{"formula": "2H-AlN", "case": "nearest-neighbor Hf(Al)–C(N) pair, charge +1, spin 1/2, about C3v symmetry, nucleus: Al with 4 N at 1.89 to 1.90 Å, 2.87 Å from the atom with the most spin", "xc": "PBEsol on HSE06 geometries", "quadrupole coupling eQVzz/h of ²⁷Al [MHz]": 1.83, "net spin on the atom (in its Voronoi cell) [electrons]": 0.000}
{"formula": "alpha-Al2O3", "sg": "R-3c", "case": "C on Al's site next to Ga on Al's site, charge 0, spin 1/2, about C1 symmetry, nucleus: Al with 6 O at 1.75 to 2.17 Å, 3.15 Å from the atom with the most spin, mean of 2 alike", "xc": "DFT-HSE06", "remark": "this charge is never the stable one; the sign means little, as η is near 1", "quadrupole coupling eQVzz/h of ²⁷Al [MHz]": -8.45, "field-gradient asymmetry η": 0.95}